triclinic C$_{12}$H$_{18}$N$_2$Zn in #2 / r2SCAN+rVV10 / hole effective mass m$_h$* at 4° from the b* axis: 3.2 m0 / hole mass 2° off [101]: 4.9 m0 / hole mass 6° off [10$\bar{1}$]: 22 m0
tetragonal Y$_2$MnPt$_4$Al$_3$ in #115 / r2SCAN / mean atoms-in-molecules (AIM) charge on Y: 1.82 e / mean atoms-in-molecules (AIM) charge on Mn: 0.68 e / mean atoms-in-molecules (AIM) charge on Pt: -2.46 e / mean atoms-in-molecules (AIM) charge on Al: 1.84 e
monoclinic TlCuAlF$_6$ in #5 / r2SCAN+U / principal EFG component V$_{zz}$ at the Tl site: -8.71 ×10²¹ V/m² / (V$_{xx}$ − V$_{yy}$)/V$_{zz}$ at the Tl site: 0.17 / principal EFG component V$_{zz}$ at the Cu site: 29.6 ×10²¹ V/m² / (V$_{xx}$ − V$_{yy}$)/V$_{zz}$ at the Cu site: 0.01 / absolute value of the nuclear quadrupole coupling constant of copper: 158 MHz / highest nuclear quadrupole resonance frequency of copper: 78.8 MHz
Ca2Ni3RhSb4 in P-4m2 / r2SCAN / (ρλ)_max (worst transport axis): 30.6 ×10⁻¹⁶ Ω m²
orthorhombic YHfFe$_{10}$ in #47 / r2SCAN / magnetic moment on the yttrium atom: -0.35 μ_B / magnetic moment on the hafnium atom: -0.53 μ_B
tetragonal Ca$_2$MgAgN in #123 / r2SCAN / reflectivity (450 nm): 41 % / reflectivity (550 nm): 29 % / reflectivity (633 nm): 17 % / reflectivity (650 nm): 15 %
C18H32CuN2O8P2 in P-1 / r2SCAN+rVV10 / absolute value of the nuclear quadrupole coupling constant of copper: 76.6 MHz / highest nuclear quadrupole resonance frequency of copper: 38.4 MHz / principal EFG component V$_{zz}$ at the P site: 4.15 ×10²¹ V/m² / (V$_{xx}$ − V$_{yy}$)/V$_{zz}$ at the P site: 0.58
Ni5Al3 in Pbam / r2SCAN / bare Drude plasma energy: 3.26 eV / minimum unscreened plasma energy over polarizations: 2.93 eV / lowest plasmon excitation energy: 18.91 eV / Q$_{LSP}$ (−ε′/ε″) at 633 nm: 0.36 / opaque-surface solar absorptance α$_{sol}$: 38 % / luminous transmittance T$_{lum}$ for a 10 nm thin film: 29 %
tetragonal RhPtGa$_2$ in #123 / r2SCAN / ε$_1$ at 633 nm: 0.66 / Im(ε) at 633 nm: 12
rhombohedral Fe$_2$(PO$_4$)$_3$ in #167 / r2SCAN+U / Fe 3d PDOS at E$_F$ (states/eV/Fe atom): 0.021 / P 3p PDOS at E$_F$ (states/eV/P atom): 0.003 / O 2p PDOS at E$_F$ (states/eV/O atom): 0.24
orthorhombic HfNbV in #74 / r2SCAN / minimum niobium–vanadium bond distance d$_{min}$: 2.66 Å / minimum hafnium–vanadium bond distance d$_{min}$: 3.02 Å
rhombohedral Yb$_2$Ni$_7$ in #166 / r2SCAN / Fermi-level DOS including spin-orbit effects: 2.20 per eV per atom